PBEsol predicts that a neutral tellurium vacancy in a sheet of Ni2TeSe3 (calculated in a cell of 36 atoms) has a density of states within about 0.4 eV of the Fermi level of 0.429 states/eV per atom.
r2SCAN predicts that cadmium at the indium position in InCrHf2 in P4/mmm, #123 (1-in-8 replacement) has a lattice constant a of 3.318 Å, a lattice constant c of 6.884 Å, a mean distance from the doped site to its 14 nearest neighbours of 3.182 Å and a change in volume per atom of -0.088 %.
LDA gives a (110) surface slab of Ga2IrSc (roughly 8 angstroms thick, using the ordered phase's crystallographic axes) a work function of 3.80 eV.
HSE06 gives beta-barium hexafluorozirconate(110) surface (slab thickness = 9.5 Å) a mean distance to the nearest neighbour of 2.131 Å, a distance between the film's outermost nuclei of 8.747 Å and a shortest distance between two atoms of 2.005 Å.
r2SCAN predicts that Hf2S3 in C2/m, #12 has a volume of 19.8 Å³ per atom.
r2SCAN predicts that AlCoTa4(101) surface in P4/mcc, #124 (slab thickness = 7.8 Å) has a surface energy of 2.80 J/m².
PBEsol gives PuCaO4(11-20) surface in R-3m, #166 (slab thickness = 3.8 Å) a surface energy of 0.72 J/m².
r2SCAN gives Pt2YLa(110) surface in Amm2, #38 (slab thickness = 10.2 Å) a work function of 3.05 eV.
LDA gives nitrogen at the oxygen position (2-fold site) in InNaGe2O6 in C2/c, #15 (1-in-24 replacement) (remark: doubtful: it includes the strain energy of another functional's geometry) a substitution energy of 4.60 eV.
r2SCAN gives Pt substituting for Mn (11-fold site) in Mn2Ge in P63/mmc (1 in 24) a substitution energy of -0.48 eV.
r²SCANh predicts that Re substituting for Mn in Sc2Mn2O7 in Fd-3m (1 in 8) has a computed widest gap near the Fermi level of 0.933 eV, a computed gap between filled and empty levels of 0.933 eV, a net spin moment of the cell of 24 μB and a largest spin moment on one atom of 2.802 μB.
HSE06 predicts that NiYF5 in C2/c, #15 (remark: not the ground state) has a computed band gap of 6.03 eV.